First-principles data

formula  case  functional  remark  result
N on Si's site near the interface of pseudomorphic Si0.75Ge0.25 on Si(001)  Δz = 2.4 Å into Si from interface 1, site with coordination 4 (all Si)  HSE  one site in one model; this method missed its lab check  effective correlation energy U (negative for negative-U behavior), charge state 0 0.49 eV
C interstitial near the 4H-SiC(11-20)/nitrided SiO2 interface  2.3 Å into the 4H-SiC from interface 2, bonded to 1 C + 1 N + 1 Si at charge +2, bonded to 4 Si at charge -1  r²SCAN  one site in one model; the defect moves or rebonds away from this site; its depth differs with its charge; the same calculation in HSE06 missed its lab check  effective correlation energy U (negative for negative-U behavior), charge state +1 1.36 eV; effective correlation energy U (negative for negative-U behavior), charge state 0 1.73 eV
an N vacancy near the interface of Si3N4 on the polar faces of GaN  1.8 Å into the amorphous Si3N4 from interface 2, the N face, (000-1), of GaN against Si3N4, at a site bonded to 3 Si  TASK  one site in one model; the same calculation in HSE06 missed its lab check  effective correlation energy U (negative for negative-U behavior), charge state +2 0.81 eV; effective correlation energy U (negative for negative-U behavior), charge state +1 1.42 eV; effective correlation energy U (negative for negative-U behavior), charge state 0 -1.43 eV
interstitial C near the a-Al2O3/a-InGaZn4O7 interface  1.3 Å into the amorphous Al2O3 from interface 2, bonded to 2 O + 1 Zn at charge +2, bonded to 1 Al + 1 In + 2 O at charge 0  r²SCAN  one site in one model; includes a wider rearrangement of the stack; not converged with the cell's size; its depth differs with its charge; the same calculation in HSE06 missed its lab check  effective correlation energy U (negative for negative-U behavior), charge state +1 -0.68 eV
oxygen vacancy near the interface of (1-100)-oriented GaN with SiO2  2.3 Å deep in the a-SiO2 layer measured from interface 1, bonded to 2 Si  HSE  one site in one model; this method missed its lab check  effective correlation energy U (negative for negative-U behavior), charge state +1 -0.98 eV
arsenic vacancy near the interface of (110)-oriented GaAs with HfO2  IF 1, upper (110) GaAs face against HfO2, depth 0.9 Å in GaAs, NN: 3 Ga, 1 Hf  TASK  one site in one model; includes a wider rearrangement of the stack; not converged with the cell's size; the same calculation in HSE06 missed its lab check  effective correlation energy U (negative for negative-U behavior), charge state +2 -0.93 eV; effective correlation energy U (negative for negative-U behavior), charge state +1 1.57 eV; effective correlation energy U (negative for negative-U behavior), charge state 0 -0.09 eV
interstitial N near the a-HfO2/a-InGaZn4O7 interface  0.6 Å into the amorphous HfO2 from interface 2, bonded to 3 O at charge +5, bonded to 1 Hf + 1 In + 1 O + 1 Zn at charge -1  TASK  one site in one model; includes a wider rearrangement of the stack; the defect moves or rebonds away from this site; not converged with the cell's size; the same calculation in HSE06 missed its lab check  effective correlation energy U (negative for negative-U behavior), charge state 0 -0.46 eV
O interstitial (O_i) near the interface, o-Hf0.5Zr0.5O2(100) on a-SiO2  4.8 Å inside a-SiO2 from interface 1, Si coordination number 2 (q = 0) and 2 (q = -2)  HISS  one site in one model; the defect moves or rebonds away from this site; its depth differs with its charge; the same calculation in HSE06 missed its lab check  effective correlation energy U (negative for negative-U behavior), charge state -1 -0.36 eV
Ga on Hf's site near the interface of amorphous HfO2 on amorphous InGaZnO4  0.6 Å into the amorphous HfO2 from interface 2, at a site bonded to 8 O  HISS  one site in one model; involves a charge at which the stack's own anions bond to each other; the same calculation in HSE06 missed its lab check  effective correlation energy U (negative for negative-U behavior), charge state 0 -0.46 eV
near-interface V_Ge in a SiO2/Si0.5Ge0.5(001) stack (Si0.5Ge0.5 strained to the Si lattice)  z = 2.0 Å into Si0.5Ge0.5, with z = 0 at interface 2, site surrounded by 1 Ge and 3 Si nearest neighbours  HISS  one site in one model; a nearby site is lower; a lower state of another sort isn't counted; the defect moves or rebonds away from this site; includes a wider rearrangement of the stack; not converged with the cell's size; the same calculation in HSE06 missed its lab check  effective correlation energy U (negative for negative-U behavior), charge state -1 -0.10 eV
Zn on Hf's site near the interface of amorphous HfO2 on amorphous InGa3Zn2O8  1.3 Å into the amorphous HfO2 from interface 2, at a site bonded to 6 O  TASK  one site in one model; not converged with the cell's size; the same calculation in HSE06 missed its lab check  effective correlation energy U (negative for negative-U behavior), charge state -1 0.07 eV
V_In close to the interface of HfO2 and In-terminated InAs(001)  6.7 Å into the InAs from interface 2, the lower cation-terminated (001) face of InAs against HfO2, at a site bonded to 4 As  HISS  one site in one model; the defect moves or rebonds away from this site; a broken-symmetry spin state; the same calculation in HSE06 missed its lab check  effective correlation energy U (negative for negative-U behavior), charge state 0 -0.43 eV; effective correlation energy U (negative for negative-U behavior), charge state -1 -0.20 eV
interstitial Si near the interface of HfO2/SiO2 on Si(001)  2.6 Å into the amorphous SiO2 from interface 1, the upper (001) face of Si against SiO2, bonded to 2 O at charge +2, bonded to 1 O + 2 Si at charge -2  HISS  one site in one model; includes a wider rearrangement of the stack; the defect moves or rebonds away from this site; not converged with the cell's size; the same calculation in HSE06 missed its lab check  effective correlation energy U (negative for negative-U behavior), charge state -1 0.51 eV
near-interface V_Al in a pseudomorphic Al0.25Ga0.75N/GaN(0001) heterostructure  depth 1.6 Å in Al0.25Ga0.75N from interface 1, GaN Ga-face (0001) contacting Al0.25Ga0.75N, bonded to 4 N  TASK  one site in one model; the same calculation in HSE06 missed its lab check  effective correlation energy U (negative for negative-U behavior), charge state -1 0.38 eV; effective correlation energy U (negative for negative-U behavior), charge state -2 0.36 eV
interstitial O near the interface of amorphous Al2O3 on amorphous InGaZnO4  1.5 Å into the amorphous InGaZnO4 from interface 2, bonded to 1 In + 2 O at charge +2, bonded to 1 Al + 1 Ga + 1 In + 1 Zn at charge -2  TASK  one site in one model; its depth differs with its charge; the same calculation in HSE06 missed its lab check  effective correlation energy U (negative for negative-U behavior), charge state 0 0.14 eV
interstitial O near the a-Al2O3/a-In3GaZn2O8 interface  2.7 Å into the amorphous In3GaZn2O8 from interface 1, bonded to 1 In + 1 O + 1 Zn at charge +1, bonded to 2 Ga + 1 In at charge -2  r²SCAN  one site in one model; the defect moves or rebonds away from this site; not converged with the cell's size; its depth differs with its charge; the same calculation in HSE06 missed its lab check  effective correlation energy U (negative for negative-U behavior), charge state 0 0.54 eV